tetragonal intermetallic Ir3RhAl4 (space group I4/mmm), lead dopant on an aluminum site (Pb_Al), 1 in 16; rev-vdW-DF2; electronic density of states near the Fermi level (within about 0.4 eV): 0.264 states/eV per atom
cubic intermetallic LaYOs4 (space group F-43m), neutral yttrium monovacancy (V_Y), 48-atom cell; r2SCAN; electronic density of states near the Fermi level (within about 0.4 eV): 1.092 states/eV per atom